Q: What does LDA give for Al₂BiSbTe₄ [P2/m, #10] (at 3 GPa)?
A: The volume per atom is 25.5 Å³ per atom.

Q: What does PET-OMat-S (machine-learned potential) give for Ca4La4IrRu [I4/mmm] (-0.5% biaxial strain in the (001) plane)?
A: The volume per atom is 36.5 Å³ per atom.

Task: estimate the HSE06 result for LaPdAg₂ [R3m, #160].
Answer: enthalpy of formation -0.44 eV atom⁻¹

Q: What does PET-MAD-S 1.6 (machine-learned potential) give for Ga4AlN2P3 [R3m]?
A: The incompressibility is 106 GPa.

Task: estimate the HSE06 result for BaCu₂Si [Pmmn, #59].
Answer: calculated bandgap energy 0.00 eV

Q: What does PET-OMat-S (machine-learned potential) give for Ga2AlPSb2 [P3m1] (-1% biaxial strain in the (10-10) plane) (remark: without LO-TO splitting)?
A: The highest phonon wavenumber at q = 0 (without LO–TO splitting) is 338 cm^-1.

Q: What does LDA give for VRh [P4/mmm] (on the lattice of VPt)?
A: The net magnetic moment μ is 0.00 μ_B/atom.

Task: estimate the HSE06 result for Na₂Ga₂TeSe₃ [C2, #5] (remark: without LO-TO splitting).
Answer: highest phonon wavenumber at q = 0 (without LO–TO splitting) 249 cm^-1

Q: What does r2SCAN give for CaPdRhP₂ [I4̄m2, #119]?
A: The mass density is 6.452 g/cm³, the mean NN distance is 2.456 angstrom, the cell length a is 4.061 angstrom, the lattice constant c is 9.718 angstrom and the mean Rh-site bond distance (CN = 4) is 2.435 angstrom.

Q: What does r2SCAN give for Ru3Al5 [P4mm]?
A: The volume per atom is 14.6 Å³ per atom.

Task: estimate the r2SCAN result for YbHgSn [P6₃mc, #186] (+2% biaxial strain in the (0001) plane, other dimensions held).
Answer: mean NN distance 3.014 angstrom, shortest Sn nearest-neighbour distance 2.940 angstrom and maximum distance from Sn to its first-shell neighbors 3.560 angstrom

Q: What does PBEsol give for LaYV₂O₈ [I4̄m2, #119] (at 3 GPa)?
A: The lowest q = 0 optical phonon frequency ν_opt (minus sign if imaginary) is 47.06 cm^-1, the direction-averaged optical dielectric constant is 4.345, the mean long-wavelength refractive index is 2.084 and the birefringence n∥ − n⊥ relative to the optic axis is 0.210.

Q: What does PBEsol give for wurtzite GaP [P6₃mc, #186] (-0.75% biaxial strain in the (10-10) plane)?
A: The lowest q = 0 optical phonon frequency ν_opt (minus sign if imaginary) is 72.13 cm^-1.

Task: estimate the PBEsol result for CaZn₃O₄ [Amm2, #38].
Answer: enthalpy of formation -1.77 eV atom⁻¹

Q: What does r2SCAN+rVV10 give for NiMoO₃ [R3̄, #148]?
A: The electronic DOS in a window of about ±0.2 eV centered on the Fermi energy is 0.295 states/eV per atom, the spin polarisation near the Fermi level is 76.84 % and the largest atomic spin magnetic moment is 1.480 μB.

Q: What does HSE06 give for TaRhNi4 [F-43m] (remark: without LO-TO splitting)?
A: The highest phonon wavenumber at q = 0 (without LO–TO splitting) is 430 cm^-1.